{"formula": "MgCd", "sg": "Pmma", "case": "r2SCAN structure, axes b < a < c", "xc": "r2SCAN + SOC", "Fermi velocity averaged over the Fermi surface [×10⁵ m/s]": 12.1}